Calculated properties

formula & space group & system & measured & functional & remark & E$_{vac}$ − E$_{CBM}$ [eV] \\
\hline
(0 0 1)-oriented hafnium oxide surface & Pbca, no. 61 & 5.1 Å film & HfO2 (phase not stated): electron affinity = 2.7 eV & HSE06@PBE & - & 3.63 \\
Sn$_2$PtSSe$_5$ & Cm, no. 8 & 2D form, 1 layer & - & LDA & doubtful & 4.83 \\
theta-Al2O3 & C2/m & (001) surface, 21.7 Å film & Al2O3 (amorphous): electron affinity = 3 eV & GGA-PBEsol & - & 3.67 \\
Si2GeSn & R3m & (11-20) surface, 4.1 Å film, hydrogen-capped & - & GGA-PBE & - & 3.00 \\
(11-20)-oriented La$_2$IrAgSb$_2$ surface & R3m, no. 160 & 9.5 Å film & - & GGA-PBEsol & - & 3.45 \\
In$_2$SeS & R3m, no. 160 & 2D form, 1 layer & - & rev-vdW-DF2 & doubtful & 4.80 \\
GaBO2S & Ima2 & (010) surface, 18.0 Å film & - & GGA-PBEsol & - & 5.03 \\
rhombohedral Bi2SSeTe & R3m & atomically thin sheet, 1-layer-thick film & - & r2SCAN+D3(BJ)+SOC & doubtful & 5.35 \\
BiSbSeTe$_2$ & C2/m, no. 12 & 2D form, 2 layers & - & HSE06@PBE & - & 4.31 \\
(0001)-oriented hexagonal sodium bismuthide surface & P6$_3$/mmc, no. 194 & 19.3 Å film & - & LAK & - & 2.68 \\
antimony selenide & Pnma, no. 62 & 2D form, 2 layers & Sb2Se3 (Pnma): electron affinity = 4.15 eV & PBE+D3(BJ) & - & 4.23 \\
As2Se3 & C2/m & sheet, 2 layers & - & LDA & - & 4.73 \\
(10-10)-oriented hexagonal lanthanum chloride surface & P6$_3$/m, no. 176 & 13.2 Å film & - & GGA-PBE & - & 3.89 \\
MoSeTe & R3m & sheet, 1 layer & - & LDA & doubtful & 3.60 \\
(10-10)-oriented Cu$_2$InAlO$_4$ surface & P-3m1, no. 164 & 13.3 Å film & - & r2SCAN+rVV10 & - & 4.27 \\
(11-20)-oriented MgZnSe$_2$ surface & P3m1, no. 156 & 4.1 Å film & - & GGA-PBEsol & - & 3.34 \\